DFT results

Q: What does WC give for a Cs atom occupying a Ba lattice site (next to 12 Ba) in Ba$_{3}$Sr [P-6m2] (1/27 substitution) (remark: doubtful: it includes the strain energy of another functional's geometry)?
A: The substitution energy is 0.39 eV.

Task: estimate the r²SCAN result for Cd$_{2}$MgSSeTe [C2/c].
Answer: mass per unit volume 5.783 g/cm^3, mean nearest-neighbor separation 2.715 angstrom, cell length a 6.945 angstrom, b-axis lattice constant 12.26 angstrom, lattice parameter c 6.975 angstrom and angle β between the conventional lattice vectors a and c 109.3 degrees